| Crystal | Symmetry | System | Theory | Remark | net magnetization [μB per atom] |
|---|---|---|---|---|---|
| La3Cu2Sn2 | Immm | (100) surface, 10.9 Å film | GGA-PBEsol | - | 0.1 |
| Fe₃Pt₂ | - | (001) surface slab, ~9 Å thick ({100} of the parent cubic lattice), outermost Fe replaced by Mn | MVS | - | 2.5 |
| orthorhombic BaSr₂RuO₅ | Imm2 | - | HSE | - | 0.0 |
| cubic Cu₅O₈ | F4̄3m | - | PBEsol+SOC | - | 0.4 |
| orthorhombic Co₂PtNi₃ | Amm2 | (0 1 0) facet, slab thickness = 7.7 Å | optPBE-vdW | - | 1.0 |
| triclinic BaMnP₂O₇ | P1̄ | - | N12 | - | 0.5 |
| orthorhombic InCrS₃ | Cmc2₁ | freestanding sheet, N = 2 layers | MS1 | - | 0.6 |
| monoclinic Cr₂MnZnF₈ | C2/m | - | GGA-PBEsol | not the ground state | 1.1 |
| Fe5Pt3Pd2 | P4/mmm | - | r²SCAN | - | 1.8 |
| cubic neodymium phosphide | Fm3̄m | - | HSEsol | - | 1.5 |
| cubic TiRuFeAl | F4̄3m | (1 1 0) facet, slab thickness = 6.3 Å | BEEF-vdW | - | 0.3 |
| trigonal Cs₂RhF₆ | P3̄m1 | - | r²SCAN | - | 0.1 |